Calculated properties

- NbSi2 (space group P6222), dissolved Fe, rich limits set by the pure elements or spontaneous vacancies, ignoring other compounds: DFT (r2SCAN) (remark: this method missed its lab check; this route is in doubt) Nb-rich equilibrium activation enthalpy of diffusion via V_Nb, with its most stable site as the zero of energy 10.24 eV, equilibrium Ea for Nb-vacancy-assisted diffusion from the ground-state site, Si-rich 6.90 eV